When CuNi₈Zr₃ in No. 160 is calculated with r2SCAN (remark: metallic, and in good metals electrons carry most of the heat), the bulk-to-shear modulus ratio is 2.23, the longitudinal sound velocity vL is 5.89 km/s, the vt is 3.12 km/s, the Debye velocity is 3.48 km/s, the T_Debye is 440 K and the minimum lattice thermal conductivity κ_min is 1.2 W/m·K.
We ran r2SCAN on Mo₂Ag₂O₇ in No. 2 and found that its bulk-to-shear modulus ratio is 3.47, its longitudinal sound velocity vL is 3.82 km/s, its vt is 1.74 km/s, its Debye velocity is 1.96 km/s, its T_Debye is 247 K and its minimum lattice thermal conductivity κ_min is 0.72 W/m·K.
When LaRuGe2Si in I4mm is calculated with r2SCAN (remark: metallic, and in good metals electrons carry most of the heat), the bulk-to-shear modulus ratio is 1.90, the longitudinal sound velocity vL is 5.08 km/s, the vt is 2.83 km/s, the Debye velocity is 3.15 km/s, the T_Debye is 349 K and the minimum lattice thermal conductivity κ_min is 0.83 W/m·K.
When Ti3CuN in Pm-3m is calculated with r2SCAN (remark: metallic, and in good metals electrons carry most of the heat), the bulk-to-shear modulus ratio is 1.65, the longitudinal sound velocity vL is 7.75 km/s, the vt is 4.49 km/s, the Debye velocity is 4.98 km/s, the T_Debye is 625 K and the minimum lattice thermal conductivity κ_min is 1.7 W/m·K.